Simulation summary

Formula; Symmetry; Theory; Result
KC3O5N4H; P-1; r2SCAN + SOC; "valence spin splitting 0.00 meV; valence spin splitting coefficient α 0.00 eV Å; conduction spin splitting 0.00 meV; conduction spin splitting coefficient α 0.00 eV Å"
Ba6SbP3; P21/m; r2SCAN + SOC; "valence spin splitting 0.00 meV; valence spin splitting coefficient α 0.00 eV Å; conduction spin splitting 0.00 meV; conduction spin splitting coefficient α 0.00 eV Å"
Cs3SrAg2S7C7N7; I-42m; r2SCAN + SOC; "valence spin splitting 0.00 meV; conduction spin splitting 0.00 meV"
BaGe2Br6; C2/m; r2SCAN + SOC; "valence spin splitting 0.00 meV; valence spin splitting coefficient α 0.00 eV Å; conduction spin splitting 0.00 meV; conduction spin splitting coefficient α 0.00 eV Å"
TlGa2PaCl8; P2/m; r2SCAN + SOC; "valence spin splitting 0.00 meV; valence spin splitting coefficient α 0.00 eV Å; conduction spin splitting 0.00 meV; conduction spin splitting coefficient α 0.00 eV Å"
Al3LaCaO7; P21; r2SCAN + SOC; "valence spin splitting 9 meV; conduction spin splitting 0.00 meV"
C12H8O3S; P-1; r2SCAN + SOC; "valence spin splitting 0.00 meV; valence spin splitting coefficient α 0.00 eV Å; conduction spin splitting 0.00 meV; conduction spin splitting coefficient α 0.00 eV Å"
C11H11ClN2O3; P-1; r2SCAN + SOC; "valence spin splitting 0.00 meV; valence spin splitting coefficient α 0.00 eV Å; conduction spin splitting 0.00 meV; conduction spin splitting coefficient α 0.00 eV Å"